[MACE-MPA-0 (machine-learned potential)] NbLaSr2O6 in C2/m, monoclinic: shear modulus (VRH average) = 43.25 GPa, VRH Young's modulus = 115.9 GPa, polycrystalline Poisson's ratio ν (Hill average) = 0.340, polycrystalline longitudinal sound velocity = 5.775 km/s, transverse wave speed c_T in a polycrystalline solid = 2.843 km/s, Debye temperature (elastic) = 380.3 K
[DFT-PBEsol] AuS in P21/c, monoclinic: shear modulus (VRH average) = 19.04 GPa, VRH Young's modulus = 50.78 GPa, polycrystalline Poisson's ratio ν (Hill average) = 0.334, polycrystalline longitudinal sound velocity = 2.820 km/s, transverse wave speed c_T in a polycrystalline solid = 1.410 km/s, Debye temperature (elastic) = 173.9 K
[EAM (force field)] PdPtAu7 in P-31m: shear modulus (VRH average) = 30.03 GPa, VRH Young's modulus = 85.11 GPa, elastic modulus C11 = 224.2 GPa, elastic modulus C12 = 152.6 GPa, elastic modulus C13 = 140.9 GPa, elastic modulus C33 = 226.7 GPa
[DFT-r2SCAN] BiAg3Rb2CsSb in R3m, rhombohedral: shear modulus (VRH average) = 9.13 GPa, VRH Young's modulus = 23.49 GPa, elastic modulus C11 = 29.60 GPa, elastic modulus C12 = 11.54 GPa, elastic modulus C13 = 12.78 GPa
[DFT-r2SCAN] PtKO6I in P312, trigonal: shear modulus (VRH average) = 29.08 GPa, VRH Young's modulus = 75.33 GPa, elastic modulus C11 = 182.4 GPa, elastic modulus C12 = 94.10 GPa, elastic modulus C13 = 23.47 GPa
[DFT (LDA)] Ba2GeTe3 in P-3m1, trigonal, at the lattice parameters of Ba2SnTe3: shear modulus (VRH average) = 20.36 GPa, VRH Young's modulus = 51.30 GPa, elastic modulus C11 = 59.42 GPa, elastic modulus C12 = 16.01 GPa, elastic modulus C13 = 28.35 GPa
[SevenNet-l3i5 (machine-learned potential)] LaCuF6 in R-3 (remark: doubtful: it relaxed to a cell whose proportions differ from the given one's by over 8%): shear modulus (VRH average) = 16.83 GPa, VRH Young's modulus = 32.75 GPa, elastic modulus C11 = 28.61 GPa, elastic modulus C12 = -11.48 GPa, elastic modulus C13 = 8.98 GPa, elastic modulus C33 = 39.16 GPa
[MACE-MPA-0 (machine-learned potential)] Rh2SiAs in Pmc21, orthorhombic: shear modulus (VRH average) = 83.86 GPa, VRH Young's modulus = 217.3 GPa, polycrystalline Poisson's ratio ν (Hill average) = 0.295, polycrystalline longitudinal sound velocity = 5.824 km/s, transverse wave speed c_T in a polycrystalline solid = 3.139 km/s, Debye temperature (elastic) = 422.4 K